DFT results

## In₂Ru (space group P4/mmm, tetragonal), Ag substitutional on In, substituted fraction x = 1/16
r2SCAN+SOC results
N(E) within ~0.4 eV of EF: 0.464 states/eV per atom

## LaRhZn11 (space group P-1), neutral Zn vacancy (next to 2 Rh and 8 Zn), 26-atom cell
r²SCAN results
N(E) within ~0.4 eV of EF: 0.400 states/eV per atom

## Zn₄AuZr (space group P6/mmm, hexagonal), neutral Zn on the Zr site, 36-site supercell
HSE results
N(E) within ~0.4 eV of EF: 0.288 states/eV per atom

## Fe2P-type Pt2Ge (space group P-62m)
r²SCAN results
N(E) within ~0.4 eV of EF: 0.239 states/eV per atom

## Ag₃Pt₁₃ (space group Amm2, orthorhombic)
GGA-PBEsol results
N(E) within ~0.4 eV of EF: 1.219 states/eV per atom

## VBaAs₂O₈ (space group C2/m, monoclinic)
GGA-PBEsol results
N(E) within ~0.4 eV of EF: 0.223 states/eV per atom
spin polarization near the Fermi level: 96.86 %
Voigt–Reuss–Hill shear modulus: 39.27 GPa
Hill Young's modulus EH: 96.18 GPa
largest local magnetic moment (spin contribution): 0.808 Bohr magnetons
Poisson's ratio νH in the Hill approximation: 0.225

## L12 Ni₃Pt (space group Pm3̄m, cubic), Sb substitutional on Pt, substituted fraction x = 1/8
GGA-PBEsol results
N(E) within ~0.4 eV of EF: 1.537 states/eV per atom
spin polarization near the Fermi level: -43.74 %
total spin moment per cell: 15.22 Bohr magnetons
largest local magnetic moment (spin contribution): 0.629 Bohr magnetons

## YC2 (space group C2/m), N substituting for C (next to 1 C), 1 in 16
SOGGA results
N(E) within ~0.4 eV of EF: 0.147 states/eV per atom

## ZnW17N18 (space group R3m)
N12 results
remark: doubtful: the average over energy may be far from the value at the Fermi level itself, and can even change the other way
N(E) within ~0.4 eV of EF: 0.461 states/eV per atom

## Pb₃Sr₅F (space group Fmmm, orthorhombic), neutral Pb vacancy defect (9-fold site), 36-site supercell
LDA results
N(E) within ~0.4 eV of EF: 0.537 states/eV per atom

## HfSbSe₄ (space group C2/m, monoclinic), neutral Hf vacancy defect, 36-site supercell
rVV10 results
N(E) within ~0.4 eV of EF: 0.647 states/eV per atom

## MnFe6Ga (space group P-6m2), Au substituting for Fe (site 2 of 2), 1 in 18
HSE results
N(E) within ~0.4 eV of EF: 0.348 states/eV per atom
spin polarization near the Fermi level: -34.41 %
total spin moment per cell: 59.65 Bohr magnetons
largest local magnetic moment (spin contribution): 3.846 Bohr magnetons